Simulation summary

Calculations on Ta-doped monoclinic HfO<sub>2</sub> (P21/c) with 12.5% of cation sites doped and charge-compensating cation vacancies on 3.12% of cation sites (zero stress, one Hf<sub>27</sub>Ta<sub>4</sub>O<sub>64</sub> special quasirandom structure (SQS)) with r2SCAN+rVV10 (remark: not checked against measurements) yield an energy relative to the polar Pca21 phase of -50.6 meV per formula unit.